Calculated properties

Ta(NH2)Cl5* → TaCl5* + NH2* on the N-terminated ε-TaN(10-11) surface / optB88-vdW//rev-vdW-DF2 (remark: the same calculation in rev-vdW-DF2 missed its lab check; further bonds break past the saddle) / activation barrier from the adsorbed reactant 0.46 eV
the reaction Ru(CH2CHCHCH2)(PhEt)* + O* → Ru(CH2CHCHCH)(PhEt)* + OH* on Ru(10-11), PhEt: ethylbenzene / harmonic transition-state theory on optB88-vdW//rev-vdW-DF2 (remark: the same calculation in rev-vdW-DF2 missed its lab check on barriers) / log10 of the forward rate constant in s⁻¹ (200 °C, per site at unit coverages) -2.3 / log10 of the forward rate constant in s⁻¹ (300 °C, per site at unit coverages) 0.5 / log10 of the forward rate constant in s⁻¹ (400 °C, per site at unit coverages) 2.4 / log10 of the backward rate constant in s⁻¹ (300 °C, per site at unit coverages) 4.9
Si at the coincidence interface of Ru(0001) with Si-terminated 3C-SiC(111), 0.76 nm² of interface per solute atom, surface cell ratio 4:3, relative rotation 30°, residual SiC strain 1.4% / 1.4% / r²SCAN (remark: not checked against measurements; an idealized interface, with no sites tried inside the SiC) / free-surface segregation energy from a substitutional site in bulk Ru (negative if bound) (solute on the Ru fracture surface) -1.14 eV
bare W(110), reaction MoCl5 → MoCl4* + Cl* at a full inhibitor layer of tris(dimethylamino)(methyl)silane (bound by SiMe(NMe2)3 → SiC5H15N2* + C2H6N*; 1.3 per nm²), 1.48 nm² cell, gas at 10 Pa / transition-state theory on r2SCAN+rVV10 (remark: not checked against measurements; the inhibitors move aside, over an unknown barrier; the product can fall back, so it assumes a further step that takes 1 s; with estimated vibrations) / log10 of the net rate per site in s⁻¹, ignoring competing reactions (250 °C) -2.1 / log10 of the net rate per site in s⁻¹, ignoring competing reactions (400 °C) -1.4 / log10 of the net rate per site in s⁻¹, ignoring competing reactions (550 °C) -1.0
hydroxylated m-HfO2(-111) (2.3 terminal OH nm⁻², 2.3 bridging OH nm⁻²), reaction O-Hf(C5H5)(NMe2)2* + O3 → O-Hf(C5H5)(NMe2)(NMeCH2-OOOH)* (oxidant's insertion; following O-H* + HfCp(NMe2)3 → O-Hf(C5H5)(NMe2)2* + HNMe2; the grafted Hf is bonded to two O of the surface), 1.31 nm² surface cell / RPBE//r2SCAN+rVV10 (remark: not checked against measurements) / reaction energy (from the separated reactants to the product) -1.36 eV / reaction energy (from the separated reactants to the product, at the best site found) -1.12 eV
polar orthorhombic (Pca21) Hf0.5Zr0.5O2 with La on 3.12% of the cation sites and Ta on 3.12% of the cation sites, stress-free, one quasi-random Hf15Zr15LaTaO64 cell / r2SCAN+rVV10 (remark: not checked against measurements) / computed band gap (counting any defect levels) 4.17 eV
(001)-cut slab of alpha-PbO2-type GeO2 (Pbcn) with 4 cationic layers and vacuum on both sides, bare slab, Miller indices for a 4.3 × 5.3 × 4.8 Å cell / LDA on r2SCAN+rVV10 geometries (remark: not checked against measurements) / energy of the crystal that it was cut from relative to the bulk rutile (P42/mnm) phase 91.3 meV per cation
gas-phase dissociative ionization e⁻ + Ge(SiMe3)Cl3 → GeCl3 + SiMe3⁺ + 2 e⁻ / B2GP-PLYP-D3(BJ)//ωB97X-D3(BJ) (remark: not checked against measurements) / thermochemical threshold energy at 0 K 9.64 eV
an adlayer of atomic Co on Al/Co-terminated CoAl(110), 0.91 nm² cell / RPBE//rev-vdW-DF2 (remark: not checked against measurements; lies above a mixture of thinner and denser layers in rev-vdW-DF2; may include the slab's own magnetism) / mean formation energy per adsorbate (4.4 per nm², against Co(s)) 0.69 eV / mean formation energy per adsorbate (11.0 per nm², against Co(s)) 0.44 eV / mean formation energy per adsorbate (15.4 per nm², against Co(s)) 0.28 eV
dissociative ionization of gaseous InH(OH)2 to InH(OH)⁺ + OH + 2e⁻ by electron impact / B2GP-PLYP-D3(BJ)//ωB97X-D3(BJ) (remark: not checked against measurements) / thermochemical threshold energy at 0 K 10.82 eV
α-quartz SiO2 [P3221], carbon–nitrogen defect pair (C_Si–N_O), C1-symmetric defect with net charge 0 / HSE06 at r2SCAN's lattice / mean distance from C to 3 O neighbours (for the defect's C) 1.390 Å / bond length N-C (at the defect) 1.427 Å
the reaction Mo(NH2)I3* → Mo(NH2)I2* + I* on Mo/N-terminated β-Mo2N(001) / r2SCAN+rVV10//rev-vdW-DF2 (remark: the same calculation in rev-vdW-DF2 missed its lab check; the program warned about an electronic state; close to its periodic image, so may depend on the cell's size; may include the slab's own magnetism; further bonds break past the saddle; the top lies below the separated reactants or products) / activation barrier from the adsorbed reactant -0.08 eV
a-Hf2Si2O5N2, reaction Si-N + HF → Si-F + H-N of one molecule with one Si-N bond, at one 1.78 Å bond picked for a low transition state and for a low product, with the attacked Si bonded to 3 O and 1 N, and the leaving N to 3 Si at angles of 116° and 120° to the bond, in the product / r2SCAN+rVV10 (remark: a learned potential made the glass; the molecule splits at another bond first) / distance from the attacked Si to the leaving N 3.35 Å / distance from the attacked Si to the molecule's F 1.59 Å / distance from the molecule's F to the transferred H 2.20 Å / distance from the leaving N to the transferred H 1.02 Å
amorphous In-Ga oxide (In:Ga = 3:1), H atom (neighbours Ga at 1.67 Å (which has 3 O), In at 1.97 Å (5 O); nearest O at 2.71 and 2.73 Å) at an O vacancy holding one H (charge -1; as H on metal; the missing O was bonded to 2 In and 2 Ga; nearest metals Ga at 2.0 Å, In at 2.2 Å, In at 2.4 Å, Ga at 2.5 Å and Ga at 3.3 Å) / HSE06 on r2SCAN geometries (remark: such values missed their lab check, which had only other elements; a learned potential made the glass; it may ionize in a larger cell; metals trap two of the electrons, and in HSE06 such forms are almost never as stable as charge +1; includes a lasting rearrangement of the glass) / quadrupole coupling C_Q of ²H 0.071 MHz / field-gradient asymmetry η 0.27
clean (0001)-oriented α-Al2O3 slab, etch step *Al + *OH + HF(g) → *Al-F + H2O(g) (HF turning OH into H2O; once the site has reacted with 1 HF), 1.37 nm² surface cell / rev-vdW-DF2//r2SCAN+rVV10 (remark: not checked against measurements; a barrierless path may exist; a higher saddle may lie on the way; a lower path may exist; a surface atom is also pulled from its site; the saddle covers only a later part of the step) / activation barrier (from the adsorbed state) 1.74 eV / transition-state energy (relative to the separated reactants) 1.07 eV
O diffusion into the Al/Ni-terminated NiAl(110) surface, O coverage 10.0 nm⁻² (7 per cell), least strongly bound atom, lowest-energy adsorption site → lowest-energy subsurface site (depth ≤ 2.15 Å), others stay on the surface / BEEF-vdW on rescaled rev-vdW-DF2 geometries (remark: not checked against measurements; the saddle leads to a state with another adatom moved) / overall barrier (without zero-point energy) 1.60 eV
gaseous IrOI⁻, doublet, anion of: iodooxoiridium / r2SCAN-D4//ωB97X-D3(BJ) (remark: a ground state's spin is unsure) / electronic energy of the quartet relative to the doublet 0.03 eV
indium gallium zinc oxide (InGaZnO4) [P2/m], manganese substitutional on gallium (Mn_Ga), cations ordered, energetically most favourable configuration at each charge / r²SCAN (remark: not checked against measurements) / transition level above valence band (+1/0) 0.71 eV / pressure coefficient of the transition level's height above the valence band (+1/0) -2 meV/GPa / pressure coefficient of the transition level's depth below the conduction band (+1/0) 22 meV/GPa
pristine (100) surface of TiN, reaction Hf(MeCp)2Me(OMe) → C14H19HfO* + H* (by C-H scission, with the H going to the surface's N; Hf(MeCp)2Me(OMe) = methoxo(methyl)bis(methylcyclopentadienyl)hafnium), 1.16 nm² supercell / rev-vdW-DF2//r2SCAN+rVV10 (remark: not checked against measurements) / reaction energy (from the separated reactants to the adsorbed products) -0.15 eV
an isolated pair of neutral N and As atoms, lowest electronic state found, head-on collision, by centre-of-mass energy / scalar-relativistic Hartree-Fock (remark: not checked against measurements) / distance of closest approach (at 1 eV) 1.411 Å / distance of closest approach (at 3 eV) 1.333 Å / distance of closest approach (at 10 eV) 1.197 Å / distance of closest approach (at 30 eV) 1.033 Å / distance of closest approach (at 100 eV) 0.809 Å / distance of closest approach (at 300 eV) 0.582 Å
interstitial O in amorphous In-Ga-Zn oxide (In:Ga:Zn = 1:4:1), at a site where it rests at charge 0 as a peroxide ion, with O bonded to In at 2.19 Å, In at 2.19 Å, and O bonded to Ga at 1.87 Å, In at 2.27 Å, Fermi level at the conduction band minimum, against ½O2 / HISS (remark: a learned potential made the glass; not checked against measurements, and a related check on crystals missed; one site in one model; includes a lasting rearrangement of the glass) / formation energy (charge -2) -3.27 eV
gaseous Li(OAc)⁺, doublet, cation of: (acetato)lithium / ωB97X-D3(BJ) / zero-point energy 1.344 eV / highest harmonic wavenumber 3196 cm-1
wurtzite AlN with Mg on 16.7% of the cation sites and Zr on 16.7% of the cation sites, (0001) film at -2% biaxial strain, one quasi-random Al32Mg8Zr8N48 cell / r2SCAN+rVV10 / mean Bader charge of Al 2.50 e / mean Bader charge of Mg 1.69 e / mean Bader charge of Zr 2.27 e / mean Bader charge of N -2.32 e
VAl3 intermetallic [I4/mmm], (110) surface plane, outer planes as cut: AlV/Al2/AlV/Al2 at depths of 0.0/1.3/2.7/4.0 Å, axes: 3.8 × 3.8 × 8.3 Å / rev-vdW-DF2 (remark: not checked against measurements) / surface energy (at mid-range chemical potentials) 2.54 J/m² / surface energy (Al-poor limit) 2.42 J/m² / surface energy (Al-rich limit) 2.67 J/m²
unsupported (101) nanosheet comprising 8 cationic layers of orthorhombic Pca21-Hf0.5Zr0.5O2, c-axis polarization, plane-by-plane Hf/Zr alternation, top and bottom each with 3 NH in place of O per 37 Å² cell / one-shot HSE06 on r2SCAN+rVV10 orbitals and geometries (remark: not checked against measurements; it may have no barrier to the lower form; sensitive to the arrangement of H; only metastable; the k-mesh can miss a band edge) / electron affinity (from the bulk band edge, polarization's positive face) 0.14 eV / electron affinity (from the bulk band edge, polarization's negative face) 1.98 eV
the aqueous equilibrium [Co(H2O)6]²⁺ + C6H5O⁻ ⇌ [Co(C6H5O)(H2O)5]⁺ + H2O, ligand, in any protonation state: phenolate / PBE0-D3(BJ)/SMD//B3LYP-D4 with no outer waters (remark: the same calculation in ωB97M-V/SMD missed its lab check; the method's mean absolute error on like measurements is 8.8 log units) / log10 of the binding constant at 25 °C 8.8
gas-phase dissociative ionization e⁻ + SeHEt → SeH + C2H5⁺ + 2 e⁻ / B2GP-PLYP-D3(BJ)//ωB97X-D3(BJ) (remark: not checked against measurements) / thermochemical threshold energy at 0 K 10.64 eV
clean AlAs(110) surface, reaction P (adatom) + As (top layer) → P (top layer) + As (adatom) (an adatom's exchange into the top layer), 1.36 nm² surface cell / r2SCAN+rVV10 / Bader charge of the reacting P atom at the transition state -1.53 e / Bader charge of the reacting As atom at the transition state -0.55 e
single interstitial Cd atom in a-SiO2, cell average, taking the minimum-energy configuration from each cell / r²SCAN (remark: not checked against measurements; a learned potential made the glass) / transition level above valence band (+2/+1) 1.89 eV / transition level above valence band (+1/0) 2.46 eV
gaseous SiCl3(OtBu)⁺, doublet, cation of: (tert-butoxy)trichlorosilane / ωB97X-D3(BJ) / zero-point energy 3.540 eV
amorphous In-Ga-Zn-O (In:Ga:Zn = 1:3:2), In atom (with a share of the trapped electrons; neighbours O at 2.15, 2.22, 2.23 and 2.36 Å; nearest metal Zn at 2.52 Å; 2.73 Å from the defect) at an O vacancy holding one H (charge -1; as H on metal; the missing O was bonded to 1 In, 1 Ga and 2 Zn; nearest metals Ga at 1.5 Å, Zn at 1.9 Å, Zn at 2.6 Å, In at 2.7 Å and Ga at 3.6 Å) / LAK on r2SCAN geometries (remark: such values missed their lab check, which had only other elements; a learned potential made the glass; it may ionize in a larger cell; metals trap two of the electrons, and in HSE06 such forms are almost never as stable as charge +1) / quadrupole coupling C_Q of ¹¹⁵In -279 MHz / field-gradient asymmetry η 0.40
clean C54-TiSi2(001), N atom (bonded to H and 2 C, and to Ti of the surface) of intact adsorbed pyrrole, coverage 0.64 × 10¹⁴ cm⁻² / PBEsol ΔSCF on r2SCAN+rVV10 geometries (remark: not checked against measurements; the thin slab distorts; the surface is metastable, as it has a lower form) / core-level N 1s binding-energy shift (relative to N bonded to H and 2 C in gaseous pyrrole, after adding the adsorbate-free surface's work function) -2.16 eV